First-principles data

Calculations on the complex formed by a carbon dopant on an oxygen site and a gallium dopant on a silicon site in α-quartz SiO2 (charge 0, spin 1/2, about C1 symmetry, nucleus: O with 2 Si at 1.61 Å, 2.8 Å from the atom with the most spin) with r2SCAN on HSE06 geometries (remark: in a test radical the isotropic part was over 25% off the all-electron value) yield an isotropic part of the ¹⁷O hyperfine tensor of -4.94 MHz and an anisotropic ¹⁷O hyperfine coupling constant b (A∥ = a + 2b) of -2.87 MHz.